{"formula": "Bi4O7", "sg": "P-1", "xc": "r²SCAN shifted to the HSE06 gap", "refractive index at 589 nm (at 36° from a)": 2.51, "refractive index at 589 nm (at 59° from b)": 2.59, "refractive index at 589 nm (at 34° from c)": 2.63}
{"formula": "C14H14N8NiO2", "sg": "P21/c", "xc": "r²SCAN+rVV10", "gap slope with pressure [meV/GPa]": -24.8, "calculated gap slope with log volume [eV]": 0.35, "calculated least direct gap slope with log volume [eV]": 0.35, "log moment slope with log volume": -0.01, "hydrostatic bulk modulus [GPa]": 14.1}